DFT results

Calculations on Cu3PSb (Pmm2) with WC (remark: doubtful: it includes the strain energy of another functional's geometry) yield an enthalpy of formation of 0.07 eV/atom.
Calculations on HfMoCN (R3m) with GGA-PBE yield an enthalpy of formation of -0.78 eV/atom.
Calculations on WMoNi5Ir (Amm2, #38) with PET-OMat-S (machine-learned potential) yield an enthalpy of formation of -0.10 eV/atom.
In experiments on HfN (Fm-3m), the formation enthalpy is -369.2 kJ/mol, or -1.9132 eV/atom (298.15 K). With LDA, we obtain for WC-type HfN (remark: doubtful: it includes the strain energy of another functional's geometry) an enthalpy of formation of -1.85 eV/atom.
With MACE-MPA-0 (machine-learned potential), we obtain for ZnB4In (Pmmm, #47) (remark: doubtful: it relaxed to a cell whose proportions differ from the given one's by over 8%) an enthalpy of formation of 0.47 eV/atom.
With PET-OMat-S (machine-learned potential), we obtain for Al3PAsSb (P3m1, #156) an enthalpy of formation of -0.36 eV/atom.
With GGA-PBEsol, we obtain for ScMg2Se3F (P-6m2, #187) an enthalpy of formation of -1.80 eV/atom.
In the lab, LaB6 (Pm-3m) shows a formation enthalpy of -400 kJ/mol (cubic hexaboride). With SevenNet-l3i5 (machine-learned potential), we obtain for LaB6 (Pm-3m, #221) an enthalpy of formation of -0.57 eV/atom.
With MACE-MPA-0 (machine-learned potential), we obtain for Ti3NbO8 (P-4m2, #115) an enthalpy of formation of -2.94 eV/atom.
With AM05, we obtain for CaCdPb (P-62m, #189) (remark: doubtful: it includes the strain energy of another functional's geometry) an enthalpy of formation of -0.41 eV/atom.
Measurements on TiN (Fm-3m) find a formation enthalpy of -80 kcal/mol (298 K). Calculations on TiN (P6_3/mmc, #194) with PET-OMAD-S (machine-learned potential) yield an enthalpy of formation of -1.88 eV/atom.
Calculations on ZrW2S6 (P-3m1) with PBE+rVV10L (remark: doubtful: it includes the strain energy of another functional's geometry) yield an enthalpy of formation of -0.85 eV/atom.
Calculations on SiGe5Sb8 (Pm, #6) with GGA-PBE (remark: doubtful: it includes the strain energy of another functional's geometry) yield an enthalpy of formation of 0.28 eV/atom.
Calculations on In2TeSe (P3m1, #156) with LDA yield an enthalpy of formation of -0.37 eV/atom.
Calculations on CrGaS2Br2 (Pmm2, #25) with LDA (remark: doubtful: it includes the strain energy of another functional's geometry) yield an enthalpy of formation of -0.92 eV/atom.
With GGA-PBE, we obtain for AgCuAs2S2 (Pmn2_1, #31) an enthalpy of formation of -0.12 eV/atom.
Calculations on CsCuH2O2 (C2) with PBEsol+D3 (remark: doubtful: it includes the strain energy of another functional's geometry) yield an enthalpy of formation of -0.97 eV/atom.
Calculations on Sr3ZrRuO7 (I4mm, #107) with GGA-PBE yield an enthalpy of formation of -2.57 eV/atom.
Measurements on CaH2 (Pnma) find a formation enthalpy of -195 kJ/mol (single crystal, 298 K). Calculations on CaH2 (P4_2/mnm, #136) with PBE+D3(BJ) (remark: doubtful: it includes the strain energy of another functional's geometry) yield an enthalpy of formation of -0.49 eV/atom.
Calculations on CuIn (P4/mmm, #123) (started as P4/mmm) with PBE+D3(BJ) (remark: doubtful: it includes the strain energy of another functional's geometry) yield an enthalpy of formation of 0.17 eV/atom.
Calculations on SnGeS3Se (P1, #1) with optB86b-vdW (remark: doubtful: it includes the strain energy of another functional's geometry) yield an enthalpy of formation of -0.38 eV/atom.
With rSCAN, we obtain for NiRh2Sn (Fm-3m, #225) an enthalpy of formation of -0.26 eV/atom.
Calculations on Zr5CN4 (I4/m, #87) with GGA-PBE yield an enthalpy of formation of -1.63 eV/atom.
With r²SCAN, we obtain for ScTaPd2Sn2 (R3m, #160) (remark: doubtful: it includes the strain energy of another functional's geometry) an enthalpy of formation of -0.63 eV/atom.
With r²SCAN, we obtain for hexagonal YGaO3 (P6_3cm, #185) an enthalpy of formation of -3.00 eV/atom.
With PET-MAD-S 1.6 (machine-learned potential), we obtain for TaNbC2 (P-6) an enthalpy of formation of -0.30 eV/atom.
With LDA, we obtain for GeSiC2 (P-4m2, #115) an enthalpy of formation of 0.07 eV/atom.
Calculations on PdAuSn8 (C222, #21) with r²SCAN yield an enthalpy of formation of -0.06 eV/atom.
Calculations on TiWGe (P-62m, #189) with r²SCAN (remark: doubtful: it includes the strain energy of another functional's geometry) yield an enthalpy of formation of -0.27 eV/atom.
Calculations on WMo3S6Se2 (Pmm2, #25) with PBE+rVV10L (remark: doubtful: it includes the strain energy of another functional's geometry) yield an enthalpy of formation of -0.87 eV/atom.
Calculations on CaSrHf2O6 (P4/mmm) with SevenNet-l3i5 (machine-learned potential) yield an enthalpy of formation of -3.31 eV/atom.
Calculations on Ta2Nb2MoWN6 (P-6, #174) with LDA (remark: doubtful: it includes the strain energy of another functional's geometry) yield an enthalpy of formation of -1.12 eV/atom.